When a defect pair of an Al-for-Si substitution and a vacancy on the O sublattice in zircon-type ZrSiO4 (charge 0, spin 1/2, about Cs symmetry, nucleus: Zr with 7 O at 2.07 to 2.25 Å, 3.69 Å from the atom with the most spin) is calculated with r2SCAN on HSE06 geometries (remark: the isotropic part lacks core polarization; in a test radical the isotropic part was over 25% off the all-electron value), the ⁹¹Zr anisotropic hyperfine coupling constant b (A∥ = a + 2b) is -9.70 MHz. We ran PBEsol on HSE06 geometries on Nb on Zr's site next to Y on Zr's site in monoclinic ZrO2 [P21/c] (charge -1, spin 1/2, about C1 symmetry, nucleus: Zr with 7 O at 2.05 to 2.28 Å, 3.42 Å from the atom with the most spin) (remark: hardly checked against measurements for such a metal; the isotropic part lacks core polarization) and found that its ⁹¹Zr anisotropic hyperfine coupling constant b (A∥ = a + 2b) is -0.66 MHz. We ran DD-PBE0 on HSE06 geometries on a defect pair of a La-for-Hf substitution and a La-for-Zr substitution in ordered Hf0.5Zr0.5O2 [Pc] (polar orthorhombic phase, Hf and Zr in alternate (001) planes, charge -1, spin 1/2, about C1 symmetry, nucleus: Zr with 7 O at 2.03 to 2.26 Å, 2.26 Å from the atom with the most spin) (remark: this charge is never the stable one; the defect's images may have set the spin's place; the isotropic part lacks core polarization) and found that its ⁹¹Zr anisotropic hyperfine coupling constant b (A∥ = a + 2b) is -0.52 MHz.